- the reaction Ti(CH3)(Cp)* → Ti(CH3)* + (Cp)* on Si-terminated C49-TiSi2(021) (axes a < c < b): rev-vdW-DF2 (remark: a much lower path may exist; DFT didn't follow the whole path) Ti-C distance in the transition state (breaking bond) 2.67 Å, magnitude of the transition state's imaginary frequency (rigid slab) 52 cm-1, net Bader charge on the adsorbate in the transition state 0.27 e, zero-point correction to the forward barrier -0.13 eV
- reaction Ti(CH2)* → Ti* + CH2* on Al-terminated γ-TiAl(110): rev-vdW-DF2 (remark: the saddle has no imaginary mode on a rigid slab; the barrier may be too low, as DFT didn't follow the whole path) Ti-C distance in the transition state (breaking bond) 4.00 Å, net Bader charge on the adsorbate in the transition state -0.95 e, zero-point correction to the forward barrier -0.02 eV
- fragmentation of Ti(CH3CH(CH2)CH3)F3 into TiF3 and CH3CH(CH2)CH3 (all adsorbed) on the aluminum-terminated (110) facet of Al3Ti: rev-vdW-DF2 (remark: the saddle has no imaginary mode on a rigid slab; the program warned about an electronic state) Ti-C distance in the transition state (breaking bond) 3.84 Å, net Bader charge on the adsorbate in the transition state -2.20 e, zero-point correction to the forward barrier -0.06 eV
- reaction Ti(NH3)Cp2* → Ti(NH3)(Cp)* + (Cp)* on N/Ti-terminated TiN(100): rev-vdW-DF2 (remark: DFT didn't follow the whole path) Ti-C distance in the transition state (breaking bond) 3.75 Å, magnitude of the transition state's imaginary frequency (rigid slab) 119 cm-1, net Bader charge on the adsorbate in the transition state -0.08 e, zero-point correction to the forward barrier -0.02 eV